Calculated properties

- Ga2CdSiO6 (space group #15): DFT (r2SCAN) electron density of states mass 0.36 m_e, effective density of conduction states at 300 K 5.4e+18 per cm³, distance to the next conduction band 2.65 eV, hole mass 15 m_e, hole density of states mass 18 m_e, effective density of valence states at 300 K 1.9e+21 per cm³
- Ba10MgMn6O24F2 (space group P1): r²SCAN+U electron density of states mass 6.8 m_e, effective density of conduction states at 300 K 4.5e+20 per cm³, distance to the next conduction band of its spin 0.01 eV, distance to the conduction bottom of the other spin 0.99 eV, hole density of states mass 11 m_e, effective density of valence states at 300 K 9.4e+20 per cm³
- BiGa(SeO3)3 (space group P212121): DFT (r2SCAN) electron density of states mass 5.6 m_e, effective density of conduction states at 300 K 3.3e+20 per cm³, distance to the next conduction band 0.00 eV, hole mass 6.7 m_e, hole density of states mass 6.6 m_e, effective density of valence states at 300 K 4.3e+20 per cm³
- Cs2Sc2TiS6 (space group C2/m): r²SCAN+rVV10 electron density of states mass 2.2 m_e, effective density of conduction states at 300 K 8e+19 per cm³, distance to the next conduction band 0.12 eV, hole mass 0.64 m_e, hole density of states mass 1.9 m_e, effective density of valence states at 300 K 6.4e+19 per cm³
- C9H15NOS (space group #2): r²SCAN+rVV10 electron density of states mass 2.3 m_e, effective density of conduction states at 300 K 8.8e+19 per cm³, distance to the next conduction band 0.27 eV, hole mass 3.7 m_e, hole density of states mass 5.1 m_e, effective density of valence states at 300 K 2.9e+20 per cm³
- CrTlK2I6 (space group #148): r²SCAN+U+rVV10 electron density of states mass 5.2 m_e, effective density of conduction states at 300 K 2.9e+20 per cm³, distance to the next conduction band of its spin 0.01 eV, hole mass 2.1 m_e, hole density of states mass 2.9 m_e, effective density of valence states at 300 K 1.2e+20 per cm³
- Sr4RhBr5 (space group C2/m): r²SCAN+rVV10 electron density of states mass 1.8 m_e, effective density of conduction states at 300 K 6e+19 per cm³, distance to the next conduction band 0.61 eV, hole mass 0.87 m_e, hole density of states mass 3.3 m_e, effective density of valence states at 300 K 1.5e+20 per cm³
- VU2K3Te6 (space group #12): r²SCAN+rVV10 electron density of states mass 6.5 m_e, effective density of conduction states at 300 K 4.2e+20 per cm³, distance to the next conduction band of its spin 0.55 eV, distance to the conduction bottom of the other spin 0.86 eV, hole mass 1.9 m_e, hole density of states mass 1.8 m_e